Task: estimate the rev-vdW-DF2 result for one W atom filling a single Nb vacancy 1.2 Å beneath the Si-terminated (10-12) facet of NbSi2.
Answer: distance from W to the nearest Nb 3.08 Å

Task: estimate the r²SCAN result for an O atom (bonded to 4 Zn; 3.58 Å from the defect) at interstitial H (charge +1; as a hydroxyl; nearest metals Zn at 2.4 Å, Zn at 2.4 Å, Zn at 2.5 Å, Zn at 2.5 Å and In at 3.0 Å) in amorphous ternary oxide containing indium and zinc in a mole ratio of 1 to 3 (remark: such values missed their lab check; a learned potential made the glass; includes a lasting rearrangement of the glass).
Answer: quadrupole coupling C_Q of ¹⁷O -1.49 MHz and field-gradient asymmetry η 0.47

Task: estimate the rev-vdW-DF2//r²SCAN+rVV10 result for the reaction OMe* → O* + CH3* (ligand's decomposition on a metal; following MeOH → OMe* + H) on clean (111) surface of Pt (1.07 nm² cell) (remark: not checked against measurements; its electronic state is in doubt).
Answer: activation barrier 1.37 eV and reverse barrier 1.42 eV

Q: What does PBEsol (partly with r²SCAN force constants) + T-matrix and Boltzmann transport give for an yttrium atom occupying an indium lattice site in w-indium nitride (neutral, 1e20 defects/cm³, averaged over directions) (remark: the same calculation in r2SCAN missed its lab check; the host's gap nearly or wholly closes in this functional)?
A: The lattice thermal conductivity at 300 K (free paths limited by boundaries to 20 nm) is 11.3 W/(m K), the lattice thermal conductivity at 300 K (free paths limited by boundaries to 100 nm) is 28.5 W/(m K) and the lattice thermal conductivity at 300 K (free paths limited by boundaries to 1000 nm) is 57.4 W/(m K).

Task: estimate the r²SCAN on HSE06 geometries result for a mercury atom occupying a silicon lattice site in 4H-silicon carbide (4H polytype, charge +1, spin 3/2, on the hexagonal site of Si, about C3v symmetry, nucleus: C with 4 Si at 1.88 to 1.89 Å, 2.87 Å from the atom with the most spin, mean of 6 alike).
Answer: net spin on the atom (in its Voronoi cell) 0.059 electrons

Task: estimate the r²SCAN with half a core hole result for an O atom (neighbours Ga at 1.88 Å (which has 4 O), Zn at 2.07 Å (4 O), Zn at 2.10 Å (4 O), In at 2.17 Å (6 O)) in amorphous 2:1:3 indium-gallium-zinc oxide (defect-free, quenched sample 2, 1 eV broadening, energy scale calibrated to ZnO's measured peak) (remark: such values missed their lab check; a learned potential made the glass).
Answer: onset of the O K-edge absorption (where the cross-section reaches 0.25 Mb) 532.26 eV, centroid of the O K-edge absorption (over 528 to 548 eV) 538.78 eV, peak energy of the O K-edge absorption (1st of 3 peaks) 535.3 eV, peak energy of the O K-edge absorption (2nd of 3 peaks) 537.5 eV and peak energy of the O K-edge absorption (3rd of 3 peaks) 545.8 eV

Q: What does HSE06-D3(BJ)//r²SCAN+rVV10 give for the reaction Hf(C2H5)4* → Hf vacancy + Hf(C2H5)4(g) at a top Hf atom (originally bonded to 6 F) on amorphous-phase HfF4 (1.39 nm² cell) (remark: not checked against measurements; one site of one small amorphous model)?
A: The desorption energy of the etch product is 1.55 eV.

Q: What does LAK on r²SCAN geometries give for an O atom (bonded to 3 Ga at 1.86 to 1.90 Å) (the 2nd highest in coupling of 3 such) in amorphous Ga-Zn oxide (Ga:Zn = 5:1) (defect-free, quenched sample 7) (remark: such values missed their lab check; a learned potential made the glass)?
A: The quadrupole coupling C_Q of ¹⁷O is 5.28 MHz.

Q: What does PBEsol give for Al_5 on single-layer MoSe2 (unreacted with the surface) (remark: the same calculation in r2SCAN+rVV10 missed its lab check)?
A: The energy of the heaped or upright form less the flat-lying form is -0.29 eV.

Task: estimate the HISS result for an arsenic atom occupying an oxygen lattice site in wurtzite zinc oxide (P63mc) (net spin 0 μB at charge +3 and 1 μB at charge +2) (remark: it has rearranged away from the named sites; the same atoms are lower as another defect; one charge is never the lowest (negative U)).
Answer: mass-weighted displacement ΔQ between the charge states (+3/+2) 13.49 amu^½ Å and largest displacement of an atom between the charge states (+3/+2) 1.02 Å

Task: estimate the transition-state theory with Eckart tunneling on r²SCAN-D4//ωB97X-D3(BJ) result for the gas-phase abstraction Al(CH3CH(CH3)O)(CH3)2 + CF3 → Al(CH3CH(CH3)O)(CH2)(CH3) + CHF3.
Answer: log10 of the rate constant in cm³ molecule⁻¹ s⁻¹ (100 °C, high-pressure limit) -17.0, log10 of the rate constant in cm³ molecule⁻¹ s⁻¹ (200 °C, high-pressure limit) -16.7, log10 of the rate constant in cm³ molecule⁻¹ s⁻¹ (300 °C, high-pressure limit) -16.5 and log10 of the rate constant in cm³ molecule⁻¹ s⁻¹ (400 °C, high-pressure limit) -16.3

Task: estimate the HSE06 result for the hydrogen interstitial (H_i) in the vicinity of the SiO2–4H-SiC(1-100) interface (1.8 Å into the 4H-SiC from interface 2, bonded to 1 Si at charge +1, bonded to 1 Si at charge -1) (remark: one site in one model; shallow levels aren't counted; includes a wider rearrangement of the stack; involves a charge that breaks a bond of the interface's own; the defect moves or rebonds away from this site).
Answer: stable charge with the Fermi level at the VBM of 4H-SiC 1 e and stable charge with the Fermi level at the CBM of 4H-SiC -1 e

Task: estimate the DD-RSH-CAM result for interstitial lithium in rhombohedral yttrium oxyfluoride.
Answer: distance from the Li atom to its nearest neighbour, O (charge +1) 2.17 Å

Q: What does r²SCAN+rVV10 give for the etch step H(g) → H (on the site's own Si), with the surface's N-Si parted (the first reaction of H• near the Si-N back bond (to *NH) of (*N)2(*NH)SiF) on β-phase Si3N4 (0001) surface functionalized with fluorine at 6.0 atoms/nm² and NH at 6.0 groups/nm² (1.50 nm² cell) (remark: one edge is a state of the slab's back)?
A: The highest occupied level of the slab (before the step, relative to vacuum) is -6.26 eV and the lowest unoccupied level of the slab (before the step, relative to vacuum) is -1.67 eV.

Task: estimate the RPBE//rev-vdW-DF2 result for the reaction Rh(CH2CHCHCH2)Cp(g) + 15/2 H2(g) → Rh(s) + CH2CHCHCH2(g) + 5 CH4(g) (remark: this method missed its lab check, putting depositions too far uphill).
Answer: electronic reaction energy -6.71 eV, reaction free energy with each gas at 1 bar (200 °C) -4.58 eV, reaction free energy with each gas at 1 bar (300 °C) -4.38 eV and reaction free energy with each gas at 1 bar (400 °C) -4.14 eV

Task: estimate the HSE06 result for S on O's site next to interstitial O in alpha-quartz SiO2 (P3221) (charge -1, spin 1/2, about C1 symmetry, nucleus: O with 2 Si at 1.62 Å, 2.77 Å from the atom with the most spin) (remark: this charge is never the stable one).
Answer: net p spin on the atom (in its PAW sphere) 0.012 electrons

Q: What does RPBE ΔSCF on r²SCAN+rVV10 geometries give for a Co atom (bonded to 5 C, and to Mo of the surface) of intact adsorbed dicobalt hexacarbonyl tert-butylacetylene on clean (110) surface of molybdenum (coverage 0.65 per nm²) (remark: its lab check passed, but had no case like this; partly dissociated, with a bond stretched by over 18%; its calibration, in a metal, may not carry over; less sure for a transition metal in a compound)?
A: The core-level Co 2p3/2 binding energy (from the Fermi level, calibrated to one measured line) is 779.30 eV.

Q: What does r²SCAN+rVV10 give for a bilayer of H-WSTe (S-W-Te from the bottom) in AbA AcA stacking (sites lettered from the bottom, anions in capitals) (remark: not checked against measurements; rough, as the gap is nearly or fully closed)?
A: The energy relative to AbA BaB stacking is 77.93 meV per unit cell, the interlayer spacing between the facing atomic planes is 3.907 Å and the electrostatic potential step (vacuum above minus below) is 2743.6 mV.

Task: estimate the RPBE//rev-vdW-DF2 result for Ti(CH3)Cl3* → Ti(CH2)Cl3* + H* on Si-terminated C54-TiSi2(111) with 10.3 Cl/nm² preadsorbed (1.36 nm² cell) (remark: the layer has a lower arrangement that the search missed; the surface itself rearranges; counts from the reactant's rearranged layer; the top may be too high, as its layer is in a higher form than the reactant's; may include a further rebuilding of the surface; the clean surface was searched harder than the layer; it binds differently on the clean surface).
Answer: energy of the transition state less that on the clean surface, both relative to the gas 1.52 eV

Task: estimate the r²SCAN with semicore states result for a Ga atom (bonded to 4 O at 1.79 to 1.87 Å) in amorphous In-Ga-Zn oxide (In:Ga:Zn = 5:1:3) (defect-free, quenched sample 5) (remark: such values missed their lab check; a learned potential made the glass).
Answer: quadrupole coupling C_Q of ⁷¹Ga 8.8 MHz

Task: estimate the PBEsol on r²SCAN+rVV10 geometries result for an M-phase (P21/c) ZrO2 (001) film with 6 layers of metal ions and vacuum on both sides (2×1 cell, bare, doped with 2 La for Zr and 1 O vacancy per 54 Å² cell, dopants in the outermost cation layer) (remark: the same calculation in r2SCAN+rVV10 missed its lab check; includes a lasting rearrangement of the host; the doped film is only metastable with the dopants in the middle).
Answer: segregation energy from the film's middle (negative if favorable) -0.989 eV per La

Q: What does r²SCAN+rVV10 give for (001)-oriented polar orthorhombic HfO2 (space group Pca2_1) between short-circuited (110)-oriented molybdenum electrodes (8 cation planes thick, bcc Mo strained to fit the film, abrupt single-domain model, polarization counted from cubic fluorite, with 1/2 O added and 1/2 H added for each outermost cation at its top interface, at the top electrode) (remark: this method missed its lab check; includes any change in the interface's bonding)?
A: The change in the electron barrier on polarization switching (pointing away from the electrode minus toward it) is 0.24 eV and the effective screening length is 0.019 Å.

Q: What does HSE06 give for a technetium atom occupying an indium lattice site in bixbyite indium oxide (Ia-3) (charge +2, spin 1, on the In site with 6 O at a mean 2.19 Å, about C2 symmetry, nucleus: In with 6 O at 2.12 to 2.36 Å, 3.87 Å from the atom with the most spin, mean of 2 alike)?
A: The quadrupole coupling eQVzz/h of ¹¹⁵In is 234 MHz, the field-gradient asymmetry η is 0.40, the net spin on the atom (in its Voronoi cell) is 0.002 electrons, the net s spin on the atom (in its PAW sphere) is 0.001 electrons, the net p spin on the atom (in its PAW sphere) is 0.001 electrons and the net d spin on the atom (in its PAW sphere) is 0.001 electrons.

Q: What does ωB97M-V//r²SCAN+rVV10 give for the reaction Ca(NMe2)* + F* + Ga(NMe2)3(g) → Ca(NMe2)2* + GaF(NMe2)2(g) at a top Ca atom (originally bonded to 7 F) on (111)-oriented CaF2 surface (1.52 nm² cell) (remark: not checked against measurements; a state may be metastable)?
A: The reaction energy of the ligand's uptake is 1.48 eV.

Q: What does r²SCAN on HSE06 geometries give for C on O's site next to Sc on Hf's site in HfZrO4 (Pc) (polar orthorhombic phase, Hf and Zr in alternate (001) planes, charge +2, spin 1/2, on the O site with 1 Hf and 2 Zr at a mean 2.11 Å, about C1 symmetry, nucleus: Sc with 6 O at 2.04 to 2.17 Å and 1 C at 2.26 Å, part of the defect, 2.26 Å from the atom with the most spin) (remark: transition-metal guests' couplings missed their lab check)?
A: The isotropic ⁴⁵Sc hyperfine coupling a is 19.1 MHz and the axial ⁴⁵Sc hyperfine coupling b (A∥ = a + 2b) is 13.3 MHz.

Task: estimate the PBEsol result for polar o-HfO2 with 6.25% of the cations replaced by Lu and 1.56% of the O sites left vacant as compensation ((001) film at 0% biaxial strain, one quasi-random Hf30Lu2O63 cell, uniform polarization reversal through the tetragonal structure) (remark: the same calculation in r2SCAN+rVV10 missed its lab check; real films switch at far lower fields).
Answer: intrinsic coercive field from the path's steepest slope (forward) 14.2 MV/cm and intrinsic coercive field from the path's steepest slope (backward) 13.6 MV/cm

Task: estimate the TASK result for oxygen-vacancy–nitrogen complex near the interface of an amorphous HfO2 film on amorphous In2O3 (1.0 Å into the amorphous HfO2 from interface 1) (remark: one site in one model; the defect moves or rebonds away from this site; includes a wider rearrangement of the stack; the same calculation in HSE06 missed its lab check).
Answer: transition level above valence band of amorphous In2O3 (+5/+4) 0.73 eV and transition level above valence band of amorphous In2O3 (+4/+2) 1.30 eV

Task: estimate the r²SCAN+rVV10 result for the band of the antisymmetric Hf-O stretch of O bonded to three Hf (mixed with the Hf-O stretch of O bonded to two Hf; the 3rd highest in wavenumber of 3 such; one mode per cell) at the reacting site after the step O-H* + (O)2HfCl2* → (O)3HfCl* + HCl (earlier: HfCl4 binds at O-H and loses Cl as HCl, then the grafted group loses Cl as HCl to another O-H; one surface proton had also moved) on hydroxylated monoclinic HfO2(001), with 7.6 bridging OH per nm² (1.1 nm² cell) (remark: the product may have lower forms).
Answer: mean length of the stretching bonds 2.062 Å, Cartesian force constant between the bond's two atoms (along the bond) 9.1 eV/Å² and share of the named motion in the band 68 %

Q: What does harmonic transition-state theory on r²SCAN+rVV10//rev-vdW-DF2 give for the reaction CoCp(CO)2* → Co(CO)2* + (Cp)* on Co/Si-terminated CoSi(100) precovered with 5.1 I per nm² (1.56 nm² cell) (remark: the same calculation in rev-vdW-DF2 missed its lab check on clean surfaces' barriers; DFT didn't follow the whole path; the slab's lower magnetic state isn't used; may be too fast, as any rise to the separated fragments isn't counted)?
A: The log10 of the forward rate constant in s⁻¹ (200 °C) is -3.6, the log10 of the forward rate constant in s⁻¹ (300 °C) is -0.7, the log10 of the forward rate constant in s⁻¹ (400 °C) is 1.4 and the log10 of the reaction probability per collision from the gas (300 °C, if the layer doesn't block it) is -14.8.

Task: estimate the LC-ωPBE-D3(BJ)/SMD//B3LYP-D4 with no outer waters and a literature proton hydration energy result for the half-reaction [NiCl4(H2O)2]⁻(aq) + e⁻ ⇌ [NiCl4(H2O)2]²⁻(aq) (remark: the same calculation in ωB97M-V/SMD missed its lab check; the method's mean absolute error on like measurements is 0.44 V; a species may have a lower form).
Answer: standard reduction potential vs SHE 1.70 V

Task: estimate the r²SCAN result for interstitial helium in dititanium nitride (P42/mnm) (most stable site without zero-point energy, He next to 4 Ti and 1 N) (remark: rough, from a coarse k-mesh).
Answer: relaxation volume 3.5 Å³

Q: What does rev-vdW-DF2 give for the band of the Ga-O stretch of OH bonded to Ga and Mo (one mode per cell) at the reacting site before the step O-H* + O-MoO2Cl* → (O)2MoO2* + HCl (earlier: MoO2Cl2 binds at O-H and loses Cl as HCl) on amorphous InGaZnO4 with 6.9 OH per nm² (1.2 nm² cell) (remark: such values missed their lab check in r2SCAN+rVV10; one small patch, and a learned potential made the glass)?
A: The harmonic wavenumber is 562 cm-1.